With PET-OMat-S (machine-learned potential), we obtain for HgCsN₃O₆ (space group R3, rhombohedral) a volume of 16.8 Å³/atom.

Calculations on ordered In₀.₇₅Ga₀.₂₅P₀.₇₅As₀.₂₅ (space group Amm2, orthorhombic) with evGW0@r2SCAN yield a computed smallest direct gap of 0.995 eV.

With hybrid DFT (HSE06), we obtain for TaAu3 (space group P-6m2) a computed band gap of 0.00 eV.

Calculations on GaNbHfC (space group P-6m2, hexagonal) with PET-OMat-S (machine-learned potential) yield a lowest optical phonon at the zone centre (negative if imaginary) of 62.24 cm⁻¹.